First-principles data

| compound | system | theory | remark | overall reaction energy per removed atom [eV] |
|---|---|---|---|---|
| beta-ZrF₄ (100) | reaction Zr* + 4 F* + 3 Hdmae(g) → Zr vacancy + ZrF(dmae)3(g) + 3 HF(g) (dmae = 2-dimethylaminoethoxide) at a top Zr atom (originally bonded to 6 F), in-plane supercell area: 1.54 nm2 | rev-vdW-DF2//r²SCAN+rVV10 | r2SCAN+rVV10 missed its lab check on which materials etch | 2.80 |
| fluorine-terminated m-HfO₂(1̄11) with a F surface density of 18.3 nm⁻² | reaction Hf* + 4 F* + CH3CN(g) → Hf vacancy + HfF4(CH3CN)(g) at a top Hf atom (originally bonded to 6 F; already out on the surface, 6.3 Å from its lattice site), for a reconstructed variant of the surface, lateral cell area 1.31 nm² | RPBE//r²SCAN+rVV10 | not checked against measurements; the surface has many rebuilt forms, and lower ones may exist; the surface is metastable, as it has a lower form | 0.41 |